At the SevenNet-l3i5 (machine-learned potential) level, orthorhombic Hf2NbCN2 (Imm2) shows a shear modulus (Hill average) of 125.4 GPa, a Young's modulus (Hill average) of 324.4 GPa, a Poisson's ratio (Hill average) of 0.294, a longitudinal speed of sound in a polycrystal of 6.077 km/s, a transverse speed of sound in a polycrystal of 3.284 km/s and an elastic Debye temperature of 481.1 K.

According to DFT (r2SCAN), trigonal MgZn7S5Se3 (P3m1) has a lattice constant a of 3.900 Å, a lattice constant c of 25.63 Å, a density of 4.323 g/cm³ and a mean distance to the nearest neighbour of 2.367 Å.